{"compound": "Ni₄Ru₃Co₃Y₂", "space_group": "P6/mmm", "system": "periodic 1/1 multilayer", "method": "PET-OMat-S (machine-learned potential)", "K_0 [GPa]": 152}
{"compound": "Pb₃SeSI₂", "space_group": "Cm", "system": "periodic 1/1 multilayer", "method": "r2SCAN", "hole effective mass m_h* harmonically averaged over directions [m_0]": 0.460}
{"compound": "Al₂Co₂SiGe", "space_group": "P4mm", "system": "periodic 1/1 multilayer", "method": "PBEsol", "formation energy from the elements [eV atom⁻¹]": -0.4}
{"compound": "SnVO₄", "space_group": "P4̄2₁m", "system": "periodic 2/2 multilayer", "method": "TASK", "largest local magnetic moment (spin contribution) [μB]": 1.147}
{"compound": "ZnMn₄Hf", "space_group": "F4̄3m", "method": "SevenNet-l3i5 (machine-learned potential)", "isotropic shear modulus μ (Hill approximation) [GPa]": 51.16, "E_VRH [GPa]": 135.4, "C11 [GPa]": 170.1, "C12 [GPa]": 106.7, "C44 [GPa]": 70.55, "VRH Poisson's ratio": 0.323}
{"compound": "CuMoNbTi", "space_group": "Pmmm", "system": "periodic 2/2 multilayer", "method": "BEEF-vdW", "N(E) within ~0.4 eV of E_F [states/eV per atom]": 0.909}
{"compound": "CoSe", "system": "ultrathin sheet, parallel-stacked bilayer, Se on top of Se", "method": "r2SCAN", "workfunction [eV]": 4.5}
{"compound": "AuAgGeO₂", "space_group": "C2/c", "method": "SevenNet-l3i5 (machine-learned potential)", "V/N [A^3/atom]": 16}
{"compound": "Co₃NiCa₄", "space_group": "Pmm2", "method": "r2SCAN", "magnetic moment per atom [μB/atom]": 0.5}
{"compound": "LiSrSbTe₃", "space_group": "P2₁/m", "method": "r2SCAN", "electron effective mass [m_0]": 0.21}
{"compound": "GaAl₂WTi₂", "space_group": "C2/m", "method": "PET-OMat-S (machine-learned potential)", "K_0 [GPa]": 130}
{"compound": "RhCaO", "space_group": "P4₂/mmc", "method": "TM", "N(E) within ~0.4 eV of E_F [states/eV per atom]": 0.670}